[ωB97M-V/SMD//B3LYP-D4] first transition state in the aqueous cleavage of the Si-N bond of Si(OH)3-N(SiH3)2 (a cluster model of silicon nitride) by HF with H3O⁺, 3 further explicit waters, etchant at 1 mol/L, its parts already together, associative path; at this point: Si-F forms and 2 H transfers: WBI of the Si–N bond to the leaving group = 0.51, IAO atomic charge at the Si centre = 1.88 e, IAO charge on the leaving N = -1.11 e, bond order (Wiberg) of the nascent Si–F bond = 0.17
[detailed balance with unit sticking on optB88-vdW//rev-vdW-DF2] AlFI2 on Al/Ir-terminated IrAl(110) (remark: the same calculation in rev-vdW-DF2 missed its lab check on binding energies; some starts fell apart, so it may be short-lived): log₁₀ of the desorption rate coefficient in s⁻¹ at 200 °C = -14.8, log₁₀ of the desorption rate coefficient in s⁻¹ at 300 °C = -9.2, log₁₀ of the desorption rate coefficient in s⁻¹ at 400 °C = -5.4
[RPBE on rescaled PBEsol geometries] cubic cobalt monoaluminide (space group Pm-3m), free-standing 0.8 nm thick (110) film, 4 layers of atoms, upper face decorated with ordered nitrogen adatoms (8.9 nm⁻²), J ∥ [001], T = 300 K (remark: not checked against measurements): ballistic conductance divided by width (G_b/W) = 5.49 G₀/nm, area-normalized ballistic conductance = 0.524 ×10¹⁵ S/m², area-normalized ballistic conductance relative to bulk = 1.12, ratio of electrical conductivity to that of the bulk for a common constant relaxation time = 0.543, ballistic conductance normalized to the clean-film value in the same crystallographic direction = 0.595
[r2SCAN + SOC + a Boltzmann size-effect model] tetragonal hafnium cobalt silicide (HfCo2Si2) (space group I4/mmm), orientation-averaged, single crystal, diffuse surface scattering (p = 0) (remark: not checked against measurements; its bulk resistivity comes from a calculation that missed its lab check): 295 K resistivity of a square nanowire, 5 nm × 5 nm cross-section = 44.3 μΩ cm, 295 K resistivity of a square nanowire, 10 nm × 10 nm cross-section = 29.5 μΩ cm, 295 K resistivity of a square nanowire, 20 nm × 20 nm cross-section = 21.9 μΩ cm, 295 K resistivity of a square nanowire, 50 nm × 50 nm cross-section = 17.4 μΩ cm
[r²SCAN] amorphous Ga-Zn-O with Ga:Zn = 1:5, O atom (neighbours Ga at 1.82 Å (which has 3 O), Zn at 1.93 Å (4 O), Zn at 2.09 Å (4 O); 2.88 Å from the defect) at an O vacancy (charge +1; the missing O was bonded to 1 Ga and 3 Zn; nearest metals Ga at 1.7 Å, Zn at 1.9 Å, Zn at 2.2 Å, Zn at 2.7 Å and Zn at 3.3 Å) (remark: a learned potential made the glass; the structure isn't a minimum in HSE06; this form is never the stable one in HSE06): s-projected atomic spin population (PAW sphere) = 0.003 electrons, p contribution to the atom's net spin in its projector augmented-wave (PAW) sphere = 0.076 electrons
[B2GP-PLYP-D3(BJ)//ωB97X-D3(BJ)] dissociative electron attachment to gas-phase GaCl(NH2) producing GaCl⁻ and NH2 (remark: not checked against measurements): thermochemical threshold E_th(0 K) = 1.21 eV
[r2SCAN on r2SCAN+rVV10 geometries] a-SiO2 (4.1 OH/nm²), surface O atom (bonded to 2 Si, and to Al of the adsorbate; 0.7 Å below the adsorbate-free surface's top heavy atom) beside reacted AlMe3 (split into C2H6Al (on O) and CH3 (on Si)), surface coverage 0.69 nm⁻² (remark: one small patch, and a learned potential made the glass; the surface is metastable, as it has a lower form; other products may be lower): ground-state q_Bader(O) = -1.66 e, Q_Bader of O (final state, incl. core-hole charge) = -0.96 e
[RPBE//rev-vdW-DF2] SiF3 adsorbed on Si-terminated tetragonal MoSi2(112) precovered with 14.5 F per nm², 1.24 nm² cell (remark: the same calculation in rev-vdW-DF2 missed its lab check on clean surfaces; the surface itself rearranges; the layer rearranges into a higher form than its reference, and a lower one may exist; an adsorbed state may be short-lived; the layer has a lower arrangement that the search missed; may include a further rebuilding of the surface): energy of formation from HF(g), SiH4(g) and H2(g) = -2.09 eV, change in adsorption energy relative to the clean surface (positive = weaker binding) = 1.86 eV
[HSE] regular Si-N bond near the interface of nitrided SiO2 on 4H-SiC(11-20), 0.8 Å into the 4H-SiC from interface 1, total charge 0, reaction: among the atoms of Si-N + HF, a step that breaks F-H and forms Si-F and N-H (remark: one path at one site in one model; not checked against measurements): reaction energy = 0.49 eV
[transition-state theory on RPBE//r2SCAN+rVV10] otherwise H-covered Si(001)-2×1 with unrebonded SB steps, reaction SiH3Cl(g) → SiH3* + Cl* (dissociative adsorption) at two neighbouring atoms of a step's edge (bare Si and bare Si), 4.73 nm² cell (remark: r2SCAN+rVV10 missed its lab check on barriers; a spin crossing wasn't calculated): log10 r (r in s⁻¹ per free site), from the gas phase at 1 Torr and 400 °C = -3.8, log10 r (r in s⁻¹ per free site), from the gas phase at 1 Torr and 600 °C = -2.5, log10 r (r in s⁻¹ per free site), from the gas phase at 1 Torr and 800 °C = -1.6, log10 r (r in s⁻¹ per free site), from the gas phase at 1 Torr and 1000 °C = -1.0
[RPBE] interstitial C at the asymmetric 35.4° grain boundary (1 -4 1)/(-11 -4 5) (Σ27) in fcc Cu, site ranked 2 of 65 from the most stable by a learned potential, 1.23 solute atoms per nm² (remark: not checked against measurements): segregation energy relative to the most stable bulk Cu site (negative = bound) = -0.69 eV
[PBEsol ΔSCF on r2SCAN+rVV10 geometries] bare, unpassivated (100) TiN, Hf atom (in C9H24HfN3; bonded to 3 N, and to N of the surface) of the adsorbed product of the step Hf(NEtMe)4 → Hf(NEtMe)3* + NEtMe*, surface coverage 0.86 nm⁻² (remark: its lab check passed, but had no case like this; its calibration, in a metal, may not carry over; the product may have lower forms; less sure for a transition metal in a compound): E_B(Hf 4f7/2) (E_F = 0, calibrated to one experimental line) = 15.49 eV
[r2SCAN-D4//ωB97X-D3(BJ)] electron-induced dipolar dissociation of gaseous SOF4 into F⁻ and SOF3⁺ (remark: not checked against measurements): thermochemical threshold E_th(0 K) = 9.14 eV
[LDA on r2SCAN+rVV10 geometries] bulk polar orthorhombic (Pmn21) HfO2 (remark: not checked against measurements): energy measured from that of the bulk P21/c monoclinic structure = 101.0 meV per cation
[a collision-limit estimate on ωB97M-V//PBE0-D3(BJ) with Lindemann falloff] gas-phase reaction C6H6 → cyclo[CCHCHCHCHCH] + H (remark: not checked against measurements): log k upper limit (base 10, k in s⁻¹) at 300 °C and 100 Pa N2 = -25.5
[rev-vdW-DF2] elementary step SiF2N(CH3)2* → N(CH3)2* + SiF2* on Si-terminated IrSi(011) (b < a < c setting): N-Si bond length in the transition state (breaking bond) = 2.73 angstrom, imaginary frequency of the transition state (magnitude, rigid slab) = 101 cm-1, net atomic Bader charges summed over the adsorbate in the transition state = -0.09 e, ZPE correction to the forward barrier = -0.06 eV
[r2SCAN+rVV10//rev-vdW-DF2] C6H6 adlayer on Al-terminated Al3Ti(110), surface cell area 1.87 nm² (remark: not checked against measurements; a forced packing, past saturation): mean energy of adsorption per adsorbed species at 3.2 nm⁻² (more negative = stronger binding, zero = unbound) = 0.28 eV
[r²SCAN] low-density amorphous structure of InGaZnO4 at 4.75 grams per cubic centimetre, In atom (bonded to 5 O; 2.72 Å from the defect) at interstitial H (charge -1; as a hydroxyl; nearest metals Zn at 2.3 Å, In at 2.6 Å, In at 2.7 Å, In at 2.8 Å and Ga at 2.9 Å) (remark: not checked against measurements; a learned potential made the glass; metals trap two of the electrons, and in HSE06 such forms are almost never as stable as charge +1; includes a lasting rearrangement of the glass; without the cell's charged background, about 0.2 eV higher per unit of positive charge; with the core hole its sign may differ): initial-state In 1s core-level shift (CLS) from the mean In binding energy in the defect-free film = 0.63 eV, initial-state indium 1s core-electron binding energy minus that of the same atom without the defect = 0.18 eV
[LAK on r2SCAN geometries] Al-substituted Si3Ge (P-4m2, 1.04% of Si atoms replaced, dopant density 3.8×10²⁰ cm⁻³), ordered alloy, periodic array of neutral dopants, site beside 2 Si and 2 Ge, at the undoped r2SCAN lattice, site symmetry mm2, no spin-orbit coupling (remark: not checked against measurements; another form is close in energy, and other methods may prefer it): doped-to-undoped band velocity ratio at the Fermi surface, corrected for supercell band folding = 0.96, spectral weight retained by the unfolded band at E_F = 88 %, relative Al weight in the band's Fermi-surface states = 2.7 %, wavefunction weight of the undoped band on the replaced atom at k_F = 0.7 %
[transition-state theory on optB88-vdW//r2SCAN+rVV10] hydroxylated monoclinic ZrO2(-111), with 4.5 bridging OH per nm², reaction O-H* + RuCp2 → O-Ru(C5H5)* + CpH (RuCp2 = bis(cyclopentadienyl)ruthenium), 1.33 nm² cell, gas at 10 Pa (remark: r2SCAN+rVV10 missed its lab check on sticking probabilities; an upper limit): lg(r_net / s⁻¹) per site, competing pathways excluded, T = 150 °C = -11.7, lg(r_net / s⁻¹) per site, competing pathways excluded, T = 250 °C = -9.6, lg(r_net / s⁻¹) per site, competing pathways excluded, T = 350 °C = -8.1, lg(r_net / s⁻¹) per site, competing pathways excluded, T = 450 °C = -7.0
[r²SCAN] Ga2O3 (amorphous), O atom (bonded to 3 Ga; 3.70 Å from the defect) at interstitial H (charge -1; as a hydroxyl; nearest metals Ga at 2.6 Å, Ga at 2.6 Å, Ga at 2.8 Å, Ga at 2.9 Å and Ga at 3.1 Å) (remark: not checked against measurements; a learned potential made the glass; metals trap two of the electrons, and in HSE06 such forms are almost never as stable as charge +1; includes a lasting rearrangement of the glass; without the cell's charged background, about 0.2 eV higher per unit of positive charge; with the core hole its sign may differ): initial-state O 1s core-level shift (CLS) from the mean O binding energy in the defect-free film = -0.25 eV, initial-state oxygen 1s core-electron binding energy minus that of the same atom without the defect = 0.12 eV
[GGA-PBEsol] atom of manganese in place of silicon at the coincidence boundary between the Si-terminated (111) face of CoSi2 and (0001)-oriented β-Si3N4, A = 0.49 nm² per solute, coincidence lattice of 4:1 surface meshes, azimuthal rotation 0°, Si3N4 strained by -1.2% and -1.2% (remark: the same calculation in r2SCAN missed its lab check; an idealized interface, with no sites tried inside the Si3N4; the fracture surfaces are metastable): Rice-Wang change in work of separation per solute atom, solute on the CoSi2 fracture surface (negative if embrittling) = -0.46 eV
[rev-vdW-DF2] β-Si3N4(0001) surface terminated with 6.0 NH2 and 6.0 NH per nm², band of the antisymmetric N-H stretch of weakly hydrogen-bonded NH2 bonded to Si (2 modes per cell) at the reacting site before the step N-H* + SiMe2(NMe2)2 → N-SiMe2(NMe2)* + HNMe2, cell area 1.5 nm² (remark: not checked against measurements): out-of-plane IR intensity per cell = 7.2 km/mol
[GGA-PBEsol] zincblende zinc(II) selenide, interstitial H diffusion, path: the lowest for long-range travel, charge +1 (remark: not checked against measurements): lowest principal component of the activation elastic dipole tensor, transition state minus the orientation average of the ground state (positive if the crystal expands) = -5.6 eV, intermediate principal value of the saddle-point elastic dipole tensor relative to the orientation-averaged ground state (positive = expansive) = -0.9 eV, ΔP_max, largest principal elastic dipole of the transition state after subtracting the orientation-averaged ground-state dipole (positive for dilatation of the crystal) = -0.8 eV